Calculated properties

## single Co interstitial in amorphous SiOₓ, x = 1.5, mean over cells' lowest sites
DD-PBE0 on r2SCAN geometries results
remark: not checked against measurements; the glass is a bond-switching model; an electronic state is unsure
charge-state transition level (0/-1) referenced to the VBM: 4.10 eV

## ZnO (zinc oxide), N at the O position complexed with S at the O position, in its lowest form at each charge
r2SCAN meta-GGA results
remark: its two charges lie on unlike sites or axes; not checked against measurements
charge-state transition level (0/-1) referenced to the VBM: 0.89 eV
pressure coefficient of ε(0/-1) − EV: -1 meV/GPa
pressure dependence of the (0/-1) level depth below EC, d(EC − ET)/dP: 11 meV/GPa

## rhombohedral lanthanum aluminate in R-3c, Al vacancy, net spin 1 μB at charge 0 and 0 μB at charge -1
HISS results
remark: the same atoms are lower as another defect; one charge is never the lowest (negative U); this method missed its lab check
charge-state transition level (0/-1) referenced to the VBM: 1.64 eV
charge-state transition level (0/-1) under the CBM: 4.52 eV

## substitutional defect Ga_Mo in an unsupported 2H-MoTe2 sheet one monolayer thick
HSE06 hybrid DFT results
remark: such values missed their lab check
charge-state transition level (-1/-2) referenced to the VBM: 1.38 eV
charge-state transition level (-1/-2) under the CBM: 0.18 eV
vacuum-referenced (-1/-2) charge transition level: -3.83 eV

## HfSiO4 (hafnium silicate) in I4_1/amd, Pd at the Si position
r2SCAN with HSE06 band edges results
remark: less sure for a partly filled d or f shell; the carriers may be the host's own; a charge may not be stable; the host's gap may be too narrow
charge-state transition level (+2/+1) referenced to the VBM: 0.38 eV
charge-state transition level (+2/+1) under the CBM: 6.86 eV

## orthorhombic antimony selenide in Pnma, Be at the Sb position, on the 4c site with 6 Se neighbours at a mean 2.95 Å
r2SCAN+rVV10 with HSE06 band edges results
remark: this method missed its lab check
charge-state transition level (+1/-1) referenced to the VBM: 0.48 eV
charge-state transition level (+1/-1) under the CBM: 0.94 eV

## β-silicon nitride in P6_3/m, N vacancy complexed with a H interstitial, on the N site with 3 Si neighbours at a mean 1.73 Å, net spin 0 μB at charge 0 and 1 μB at charge -1, in a metastable form at charge -1
HSE06 hybrid DFT results
remark: one charge is never the lowest (negative U)
charge-state transition level (0/-1) referenced to the VBM: 4.81 eV
charge-state transition level (0/-1) under the CBM: 0.96 eV

## cubic strontium titanate in Pm-3m, In at the Ti position
DD-RSH-CAM results
remark: set by a bond between the host's own atoms, which hardly bind the guest; this method missed its lab check
charge-state transition level (+1/-1) referenced to the VBM: 1.03 eV
charge-state transition level (+1/-1) under the CBM: 3.24 eV

## InSb (indium antimonide), Se at the Sb position
r2SCAN+rVV10 with HSE06 band edges + a hydrogenic model with r2SCAN's band mass results
remark: an unsure finite-size correction; spin-orbit coupling matters here, and is left out; this method missed its lab check
charge-state transition level (+1/0) referenced to the VBM: 0.36 eV
charge-state transition level (+1/0) under the CBM: 0.00 eV

## monoclinic zirconia, Sr at the Zr position, net spin 1 μB at charge -1 and 0 μB at charge -2
HSE06 hybrid DFT results
remark: one charge is never the lowest (negative U)
charge-state transition level (-1/-2) referenced to the VBM: 1.08 eV
charge-state transition level (-1/-2) under the CBM: 4.21 eV

## GaP (gallium phosphide), I at the P position
r2SCAN with HSE06 band edges results
remark: a charge may not be stable
charge-state transition level (+2/+1) referenced to the VBM: 1.68 eV
charge-state transition level (+2/+1) under the CBM: 0.58 eV
charge-state transition level (+1/0) referenced to the VBM: 1.75 eV
charge-state transition level (+1/0) under the CBM: 0.51 eV

## β-Ga2O3 in C2/m, Cd on Ga's site, on the Ga site with 6 O neighbours at a mean 2.00 Å, net spin 2 μB at charge +1 and 1 μB at charge 0
r2SCAN meta-GGA results
remark: this method missed its lab check
charge-state transition level (+1/0) referenced to the VBM: 0.05 eV
charge-state transition level (+1/0) under the CBM: 2.97 eV

## ordered Ga0.75Al0.25P in P-43m, Zr at the Ga position, an ordered alloy
G0W0@r2SCAN + r2SCAN relaxation energies results
remark: less sure for a partly filled d or f shell; not converged with the cell's size; not checked against measurements
charge-state transition level (+1/0) referenced to the VBM: 1.64 eV

## ordered Hf0.5Zr0.5O2 in P-1, Se at the O position, an ordered alloy, on the 2i site with 1 Hf + 2 Zr + 1 O neighbours at a mean 2.20 Å
G0W0@r2SCAN + r2SCAN relaxation energies results
remark: the host's gap may be too narrow; not converged with the cell's size; not checked against measurements
charge-state transition level (+2/0) referenced to the VBM: 2.34 eV

## AlN (aluminum nitride), Au at the Al position, net spin 3 μB at charge +1 and 2 μB at charge 0
DD-r2SCAN results
charge-state transition level (+1/0) referenced to the VBM: 1.67 eV
charge-state transition level (+1/0) under the CBM: 4.98 eV

## Si2N2O (disilicon dinitride oxide) in Cmc2_1, Sb at the Si position, net spin 0 μB at charge +1 and 1 μB at charge 0
HSE06 hybrid DFT results
charge-state transition level (+1/0) referenced to the VBM: 3.16 eV
charge-state transition level (+1/0) under the CBM: 3.43 eV

## Al7BN8 in Cm, Pb at the Al position, an ordered alloy, on the 4b site with 4 N neighbours at a mean 1.90 Å
DD-RSH-CAM results
remark: spin-orbit coupling matters here, and is left out; the carriers may be the host's own; a charge may not be stable; this method missed its lab check
charge-state transition level (-1/-3) referenced to the VBM: 5.47 eV
charge-state transition level (-1/-3) under the CBM: 0.43 eV

## bixbyite indium oxide, Mg at the In position complexed with an In vacancy, on the In site with 6 O neighbours at a mean 2.18 Å and the In site with 6 O neighbours at a mean 2.19 Å, net spin 0 μB at charge -2 and 1 μB at charge -3, in a metastable form at charge -2
r2SCAN meta-GGA results
remark: one charge is never the lowest (negative U); the pair isn't bound at some charges; this method missed its lab check
charge-state transition level (-2/-3) referenced to the VBM: 1.24 eV
charge-state transition level (-2/-3) under the CBM: 0.43 eV

## YAG (Y3Al5O12) in Ia-3d, Bi on Al's site, on the 16a site with 6 O neighbours at a mean 1.92 Å
DD-RSH-CAM results
remark: spin-orbit coupling matters here, and is left out; the host's gap may be too wide
charge-state transition level (+2/0) referenced to the VBM: 3.82 eV
charge-state transition level (+2/0) under the CBM: 4.26 eV

## tetragonal barium titanate in P4mm, C at the O position, on the 2c site with 2 Ti neighbours at a mean 1.99 Å
DD-RSH-CAM results
remark: the perfect host is probably unstable at 0 K; an unsure finite-size correction
charge-state transition level (+6/+4) referenced to the VBM: 3.05 eV
charge-state transition level (+6/+4) under the CBM: 1.27 eV

## Si (silicon), substitutional Al impurity complexed with an O interstitial, net spin 0 μB at charge +1 and 1 μB at charge 0
HSE06 hybrid DFT results
remark: one charge is never the lowest (negative U)
charge-state transition level (+1/0) referenced to the VBM: 0.30 eV
charge-state transition level (+1/0) under the CBM: 0.84 eV

## zinc blende ZnS, Sn at the Zn position, in its lowest form at each charge
DD-r2SCAN results
remark: not checked against measurements
charge-state transition level (+2/+1) referenced to the VBM: 1.85 eV
pressure coefficient of ε(+2/+1) − EV: 1 meV/GPa
pressure dependence of the (+2/+1) level depth below EC, d(EC − ET)/dP: 61 meV/GPa

## alpha-alumina, C at the O position, net spin 0 μB at charge +6 and 1 μB at charge +5, in a metastable form at charge +6
r2SCAN meta-GGA results
remark: it has rearranged away from the named sites; one charge is never the lowest (negative U); the same atoms are lower as another defect; an unsure charge correction; this method missed its lab check
charge-state transition level (+6/+5) referenced to the VBM: 0.08 eV
charge-state transition level (+6/+5) under the CBM: 7.07 eV

## substitutional defect Lu_W in an unsupported 2H-WSe2 sheet one monolayer thick
dielectric-dependent range-separated hybrid r2SCAN results
remark: such values missed their lab check
charge-state transition level (+1/0) referenced to the VBM: 0.17 eV
charge-state transition level (+1/0) under the CBM: 2.41 eV
vacuum-referenced (+1/0) charge transition level: -5.60 eV
charge-state transition level (0/-1) referenced to the VBM: 1.18 eV
charge-state transition level (0/-1) under the CBM: 1.40 eV
vacuum-referenced (0/-1) charge transition level: -4.59 eV